Simulation summary

crystal	space group	system	theory	remark	result
rhombohedral ordered Ga0.5Al0.5P	R3m	ε = +3% along [1-100], all other strain components zero	GLLB-SC	-	directionally averaged hole effective mass (harmonic mean) 0.298 m0
kalsilite (KAlSiO4)	P63	biaxial ε∥ = -2%, (11-20) plane	DFT-PBEsol	doubtful	directionally averaged hole effective mass (harmonic mean) 1.983 m0
orthorhombic ordered Ge0.5Si0.5O2	Imm2	7.5 GPa	DFT-PBE	doubtful	directionally averaged hole effective mass (harmonic mean) 1.967 m0
YInTe2Cl2	-	sheet	GLLB-SC	-	directionally averaged hole effective mass (harmonic mean) 0.767 m0
YScInN3	P3m1	-1% uniaxial strain along [0001]	DFT-PBEsol	doubtful	directionally averaged hole effective mass (harmonic mean) 0.554 m0
cubic ordered Ga0.25In0.75N	P-43m	-	DFT-r2SCAN	doubtful: the gap is so narrow that the bands may be inverted	directionally averaged hole effective mass (harmonic mean) 0.096 m0
trigonal ordered Mg0.5Cd0.5Te	P3m1	biaxial ε∥ = +1.5%, (0001) plane	PBE+SOC	-	directionally averaged hole effective mass (harmonic mean) 0.234 m0
orthorhombic GeTiO3	Amm2	-	DFT-PBE	-	directionally averaged hole effective mass (harmonic mean) 0.763 m0
trigonal ordered W0.25Mo0.75Se0.25Te1.75	P3m1	biaxial ε∥ = +0.75%, (0001) plane	r2SCAN+rVV10	-	directionally averaged hole effective mass (harmonic mean) 1.193 m0; E_strain 1.424 meV/atom; mean in-plane stress (negative in compression) 1.205 GPa
monoclinic ordered Sn0.1Ge0.1Si0.8C	Pm	shear strain of +3.6% between the [001] and [010] directions	GFN1-xTB (tight binding)	-	directionally averaged hole effective mass (harmonic mean) 1.348 m0; E_strain 4.756 meV/atom; tangential stress 3.660 GPa
monoclinic ScAl5N6	C2/m	-	DFT-PBEsol	-	directionally averaged hole effective mass (harmonic mean) 0.548 m0; G_VRH 194.3 GPa; Hill Young's modulus EH 462.8 GPa; Hill-averaged Poisson ratio 0.191; longitudinal sound speed in the polycrystalline material 11.08 km s⁻¹
Cu2GaAlO4	P-3m1	-	PBEsol+U	doubtful	directionally averaged hole effective mass (harmonic mean) 2.946 m0
ordered In0.75Ga0.25Se0.75S0.25	-	2D slab, isotropic in-plane strain of +1.5%	DFT-PBEsol	doubtful	directionally averaged hole effective mass (harmonic mean) 3.020 m0
hexagonal boron nitride	P63/mmc	-	vdW-DF-C09	doubtful	directionally averaged hole effective mass (harmonic mean) 1.097 m0
rhombohedral InAlO3	R32	-	PBE+D3(BJ)	doubtful	directionally averaged hole effective mass (harmonic mean) 1.931 m0
hexagonal AgNaBeF4	P63	-	DFT-PBEsol	doubtful	directionally averaged hole effective mass (harmonic mean) 7.085 m0